Ga2AlAsSe3 [Cm] / r²SCAN+rVV10 / elastic stiffness constant C44: 35.0 GPa / elastic stiffness constant C55: 24.6 GPa / elastic stiffness constant C66: 18.6 GPa / elastic stiffness constant C15: -1.2 GPa / elastic stiffness constant C25: 4.8 GPa / elastic stiffness constant C35: -12.6 GPa
AsOBr [C2, #5] / r²SCAN+rVV10 / elastic stiffness constant C11: 26.9 GPa / elastic stiffness constant C12: 4.2 GPa / elastic stiffness constant C13: 9.8 GPa / elastic stiffness constant C22: 44.2 GPa / elastic stiffness constant C23: 3.8 GPa / elastic stiffness constant C33: 32.0 GPa
AuGe2 (gold germanide) [C2/c, #15] / r2SCAN / elastic stiffness constant C46: 4.0 GPa
SrRu2Sn2B (strontium ruthenium tin boride) [P4/mmm, #123] / r2SCAN / elastic stiffness constant C11: 270 GPa / elastic stiffness constant C12: 78.5 GPa / elastic stiffness constant C13: 54.9 GPa / elastic stiffness constant C33: 137 GPa / elastic stiffness constant C44: 59.9 GPa / elastic stiffness constant C66: 97.0 GPa
intermetallic LaYIn2 [Pmmm, #47] / r2SCAN / elastic stiffness constant C44: 45.2 GPa / elastic stiffness constant C55: 37.7 GPa / elastic stiffness constant C66: 44.2 GPa
Li5SbO5 [C2/m] / r2SCAN / elastic stiffness constant C46: 10.9 GPa
Ba2Co(SeO3)2Cl2 [Pnnm] / r²SCAN+U / elastic stiffness constant C44: 19.9 GPa / elastic stiffness constant C55: 34.8 GPa / elastic stiffness constant C66: 29.2 GPa
Y6SbSe5 [C2/m, #12] / r²SCAN+rVV10 / elastic stiffness constant C11: 132 GPa / elastic stiffness constant C12: 46.4 GPa / elastic stiffness constant C13: 66.3 GPa / elastic stiffness constant C22: 133 GPa / elastic stiffness constant C23: 67.0 GPa / elastic stiffness constant C33: 112 GPa
Sc6Ge2AsS3 [C2/m, #12] / r2SCAN / elastic stiffness constant C11: 193 GPa / elastic stiffness constant C12: 40.1 GPa / elastic stiffness constant C13: 36.1 GPa / elastic stiffness constant C22: 160 GPa / elastic stiffness constant C23: 66.2 GPa / elastic stiffness constant C33: 167 GPa
RbNdW2O8 (rubidium neodymium tungsten oxide) [C2/c, #15] / r2SCAN / elastic stiffness constant C46: -13.2 GPa
Ti2Rh2SbAs [Pm, #6] / r2SCAN / elastic stiffness constant C44: 63.7 GPa / elastic stiffness constant C55: 56.7 GPa / elastic stiffness constant C66: 56.3 GPa / elastic stiffness constant C15: -0.1 GPa / elastic stiffness constant C25: 10.3 GPa / elastic stiffness constant C35: -9.7 GPa
Ba2CaYTe4 (barium calcium yttrium telluride) [P2/m, #10] / r²SCAN+rVV10 / elastic stiffness constant C46: 14.8 GPa
intermetallic Cs2MgSn [Cmcm, #63] / r2SCAN / elastic stiffness constant C44: 11.3 GPa / elastic stiffness constant C55: 3.3 GPa / elastic stiffness constant C66: 2.2 GPa
C12H24N2O6S2V [P1] / r²SCAN+rVV10 / elastic stiffness constant C44: 5.3 GPa / elastic stiffness constant C55: 3.6 GPa / elastic stiffness constant C66: 7.0 GPa / elastic stiffness constant C14: 0.5 GPa / elastic stiffness constant C15: 3.1 GPa / elastic stiffness constant C16: 0.9 GPa
La4GeSbSe2 [P2/m, #10] / r²SCAN+rVV10 / elastic stiffness constant C46: 20.0 GPa
V6GeSb [Pm-3, #200] / r2SCAN / elastic stiffness constant C11: 332 GPa / elastic stiffness constant C12: 122 GPa / elastic stiffness constant C44: 64.8 GPa
Na2Co2(C2O4)3·2H2O [P21/c, #14] / r²SCAN+U+rVV10 / elastic stiffness constant C44: 9.3 GPa / elastic stiffness constant C55: 11.9 GPa / elastic stiffness constant C66: 16.1 GPa / elastic stiffness constant C15: 8.6 GPa / elastic stiffness constant C25: 6.9 GPa / elastic stiffness constant C35: 4.6 GPa
C18H24N4O8S2 [P-1] / r²SCAN+rVV10 / elastic stiffness constant C44: 7.2 GPa / elastic stiffness constant C55: 10.8 GPa / elastic stiffness constant C66: 12.1 GPa / elastic stiffness constant C14: 3.5 GPa / elastic stiffness constant C15: -9.5 GPa / elastic stiffness constant C16: -1.2 GPa
YbAlO3 [Pnma] / r2SCAN / elastic stiffness constant C11: 332 GPa / elastic stiffness constant C12: 156 GPa / elastic stiffness constant C13: 134 GPa / elastic stiffness constant C22: 368 GPa / elastic stiffness constant C23: 147 GPa / elastic stiffness constant C33: 384 GPa
BaCaCuF7 [P21/c] / r2SCAN / elastic stiffness constant C44: 29.9 GPa / elastic stiffness constant C55: 22.8 GPa / elastic stiffness constant C66: 31.5 GPa / elastic stiffness constant C15: 7.8 GPa / elastic stiffness constant C25: -5.7 GPa / elastic stiffness constant C35: 1.4 GPa
anti-K2NiF4-type Ba4Bi2O / r²SCAN+rVV10 / elastic stiffness constant C11: 73.8 GPa / elastic stiffness constant C12: 21.4 GPa / elastic stiffness constant C13: 21.1 GPa / elastic stiffness constant C33: 61.4 GPa / elastic stiffness constant C44: 18.5 GPa / elastic stiffness constant C66: 26.5 GPa
AuSnF6 (gold tin fluoride) [P-1, #2] / r²SCAN+rVV10 / elastic stiffness constant C11: 67.8 GPa / elastic stiffness constant C12: 19.0 GPa / elastic stiffness constant C13: 40.9 GPa / elastic stiffness constant C22: 45.4 GPa / elastic stiffness constant C23: 24.6 GPa / elastic stiffness constant C33: 63.7 GPa
intermetallic MgRu2Ga2 [P4/mbm, #127] / r2SCAN / elastic stiffness constant C11: 238 GPa / elastic stiffness constant C12: 131 GPa / elastic stiffness constant C13: 110 GPa / elastic stiffness constant C33: 315 GPa / elastic stiffness constant C44: 102 GPa / elastic stiffness constant C66: 66.3 GPa
CaSbF5 [P21/c, #14] / r2SCAN / elastic stiffness constant C44: 30.8 GPa / elastic stiffness constant C55: 10.7 GPa / elastic stiffness constant C66: 55.6 GPa / elastic stiffness constant C15: -14.2 GPa / elastic stiffness constant C25: -3.8 GPa / elastic stiffness constant C35: -17.4 GPa